Calculated properties

At the r²SCAN level, BaZn3Ga [I4mm] shows a formation energy of -0.29 eV per atom. At the MS-B86bl level, AuHfPtRh [Pmmm] shows a formation energy of -0.90 eV per atom. According to PET-MAD-S 1.6 (machine-learned potential), BiMg4P2Rb [R-3m] has a formation energy of -0.64 eV per atom. According to GGA-PBEsol, Se5Sn4Zn [I4] has a formation energy of -0.42 eV per atom. At the vdW-DF3-opt1 level, Ba2Cu2In [Immm] (remark: doubtful: it includes the strain energy of another functional's geometry) shows a formation energy of -0.18 eV per atom. According to HSE, B19′ PdTi has a formation energy of -0.60 eV per atom. According to SCAN, MgSiO3 [C2/m] (remark: doubtful: it includes the strain energy of another functional's geometry) has a formation energy of -3.11 eV per atom. Experiment gives MgSiO3 (enstatite, Pbca) a formation enthalpy of -1548.9 kJ/mol, or -3.2107 eV/atom (298 K). According to GGA-PBEsol, BRh2 [Pnnm] has a formation energy of -0.27 eV per atom. At the WC level, NbRu6Ti [P4/mmm] shows a formation energy of -0.16 eV per atom. According to DFT-LDA, CdZn3SeTe3 [Amm2] has a formation energy of -0.44 eV per atom. At the GGA-PBEsol level, Rb2K2SeS [Pmn21] shows a formation energy of -1.07 eV per atom. According to GGA-PBEsol, PtSiZn2 [P63/mmc] has a formation energy of -0.36 eV per atom. According to DFT-LDA, BiHf2Ir2Sb [P-4m2] has a formation energy of -0.78 eV per atom. At the SevenNet-0 (machine-learned potential) level, CaGaSrZn [F-43m] shows a formation energy of -0.30 eV per atom. According to PET-OMAD-S (machine-learned potential), HfSe3Te3Zr2 [P31m] (remark: doubtful: it includes the strain energy of another functional's geometry) has a formation energy of -1.10 eV per atom. According to PBEsol+D3(BJ), CaHgSe2 [R-3m] has a formation energy of -1.02 eV per atom. At the optB88-vdW level, Cd7S4TeSe2 [Cm] (remark: doubtful: it includes the strain energy of another functional's geometry) shows a formation energy of -0.69 eV per atom. According to PET-OMat-S (machine-learned potential), CuGaHg2S3Te [Cm] has a formation energy of -0.28 eV per atom. At the r²SCAN level, Ga4Na [I4/mmm] shows a formation energy of -0.18 eV per atom. According to WC, MgO2Zn [R-3m] (remark: doubtful: it includes the strain energy of another functional's geometry) has a formation energy of -2.07 eV per atom. According to OFR2, AlGeZr [P-62m] has a formation energy of -0.49 eV per atom. At the MACE-MPA-0 (machine-learned potential) level, Au3PtSr2 [R-3m] shows a formation energy of -0.65 eV per atom. At the r²SCAN level, InLa6Sn3 [Pmm2] (remark: doubtful: it relaxed to a cell whose proportions differ from the given one's by over 8%) shows a formation energy of -0.72 eV per atom. According to HSE, Ga2MnV [F-43m] (remark: doubtful: a missing or small moment may come from starting with too little spin, or none) has a formation energy of 0.44 eV per atom.